pristine (10-10) facet of β-phase Si<sub>3</sub>N<sub>4</sub>, C atom (in C3H9Si; bonded to 3 H and Si; C-Si 1.86 Å; one of 2 alike) of reacted SiMe3Cl (split into C3H9Si (on N) and Cl (on Si)), 0.76 nm⁻² coverage; HSE06 ΔSCF on r²SCAN+rVV10 geometries (remark: not checked against measurements; other products may be lower); core-level shift (CLS) of C 1s relative to the C atom with 3 H and one Si as nearest neighbors in the free Me3SiCl molecule: -1.23 eV
gas-phase ion-pair formation e⁻ + MoCl<sub>5</sub>(py) → MoCl<sub>5</sub>⁻ + pyridine⁺ + e⁻, py: pyridine; PBE0-D3(BJ)//ωB97X-D3(BJ) (remark: not checked against measurements); thermochemical threshold at 0 K: 5.97 eV
tetragonal InAlP<sub>2</sub> in P-4m2, #115, B<sub>i</sub>; r²SCAN with HSE06 band edges (remark: a charge may not be stable; a lower state may be missing; a further charge may be stable); lowest stable charge state q: -2 e
Ge(110):H (1 ML H on the top Ge atoms) after adsorption of 0.7 O per nm², reaction 1/2 O2(g) → O(surface), simulation cell with a 1.36 nm² cross-section parallel to the surface; r²SCAN+rVV10 (remark: this method missed its lab check on metals); integral reaction energy at this coverage, averaged from zero coverage: -2.55 eV
(101)-oriented alpha-cristobalite SiO<sub>2</sub> with 4.9 Q3 Si-OH surface sites per nm², band of the Si-O stretch of OH bonded to Hf and Si (one mode per cell) at the reacting site after the step O-SiMe3* + HfCl4 → O-HfCl3* + SiMe3Cl (earlier: SiMe3(NMe2) binds at O-H and loses NMe2 as HNMe2), cell covering 1.6 square nanometres; rev-vdW-DF2 (remark: such values missed their lab check in r2SCAN+rVV10; the product may have lower forms; less sure, as it couples to atoms that were held); harmonic frequency ω: 799 cm⁻¹
HfZrO<sub>4</sub> (HZO) in Pc, #7, Ti<sub>Hf</sub>-H<sub>i</sub> associate, polar orthorhombic phase, Hf and Zr in alternate (001) planes, charge 0, spin 1/2, about C1 symmetry, nucleus: Zr with 7 O at 2.04 to 2.26 Å, 3.33 Å from the atom with the most spin; r²SCAN on HSE06 geometries (remark: not checked against measurements); e²qQ/h (⁹¹Zr): 16.3 MHz
CH3OH adsorbed on Mo(110) precovered with 2.3 (EtCp) per nm², 1.75 nm² cell; RPBE//rev-vdW-DF2 (remark: the same calculation in rev-vdW-DF2 missed its lab check on clean surfaces; the clean surface's cell may differ in width; it binds differently on the clean surface); change in adsorbate binding energy from the clean surface (positive = weakened, negative = strengthened): 0.40 eV
amorphous oxide of In and Ga in the atomic ratio 2:1, O atom (bonded to 3 In and 1 Ga; 3.69 Å from the defect) at an O vacancy holding one H (charge -1; as H on metal; the missing O was bonded to 1 In and 2 Ga; nearest metals In at 1.5 Å, Ga at 2.1 Å, Ga at 2.1 Å, In at 3.2 Å and Ga at 3.4 Å); LAK on r²SCAN geometries (remark: such values missed their lab check; a learned potential made the glass; the structure isn't a minimum in HSE06; it may ionize in a larger cell; metals trap two of the electrons, and in HSE06 such forms are almost never as stable as charge +1); C_Q(¹⁷O): 2.47 MHz
amorphous mixed oxide of indium, gallium and zinc in the atomic proportions 5:1:3, O atom (bonded to 3 In and 1 Zn at 2.12 to 2.19 Å), non-defective cell, melt-quench realization 5; DFT-r2SCAN (remark: such values missed their lab check; a learned potential made the glass); C_Q(¹⁷O): 2.14 MHz; asymmetry parameter of the nuclear quadrupole interaction: 0.59
bare Al(111), Cl atom (bonded to Al of the surface) of the adsorbed product of the step TaCl5 → TaCl4* + Cl*, coverage 0.91 per nm²; PBEsol ΔSCF on r²SCAN+rVV10 geometries (remark: its lab check passed, but had no case like this; the product may have lower forms); Cl 2p3/2 BE (vs. E<sub>F</sub>, one-point calibration to experiment): 198.13 eV
tetragonal Ru<sub>2</sub>Al<sub>3</sub> in I4/mmm, #139, Br<sub>i</sub>, lowest-energy site, Br coordinated by 2 Al and 4 Ru, host Al pushed off lattice sites, Br from HBr with H<sub>2</sub> released; r²SCAN+rVV10 on rescaled r²SCAN geometries (remark: not checked against measurements; the small cell strains the interstitial, raising its energy); heat of solution without zero-point correction: 6.67 eV; E<sub>sol</sub> incl. r2SCAN ZPE: 6.69 eV
hydroxylated monoclinic ZrO2(001), with 7.5 bridging OH per nm², C atom (in C6H17HfN2O; bonded to 2 H, N and C; one of 2 alike) of the adsorbed product of the step O-Hf(NEtMe)3* + H2O → O-Hf(NEtMe)2(OH)* + HNEtMe (earlier: Hf(NEtMe)4 binds at O-H and loses NEtMe as HNEtMe), coverage 0.93 per nm²; r²SCAN ΔSCF on r²SCAN+rVV10 geometries (remark: not checked against measurements; the product may have lower forms); XPS chemical shift of C 1s vs. C bonded to 2 H, N and C in Hf(NEtMe)4(g): -0.60 eV; initial-state contribution to the C 1s core-level shift relative to C bonded to 2 H, N and C in gaseous Hf(NEtMe)4: 0.31 eV; final-state relaxation contribution to the C 1s XPS shift relative to C bonded to 2 H, N and C in the gas-phase Hf(NEtMe)4 molecule: -0.91 eV